Simulation summary

MnNi$_{7}$ (Fm$\bar{3}$m), -2.25% biaxial strain in (001), no Poisson relaxation | MEAM (force field) (remark: without LO-TO splitting) | highest-frequency Γ mode without LO–TO splitting: 361 cm-1
Mg$_{2}$AgInSe$_{4}$ (I$\bar{4}$2m), (100) biaxial strain, ε = -0.75% | DD-r2SCANH | computed minimum direct energy gap: 2.691 eV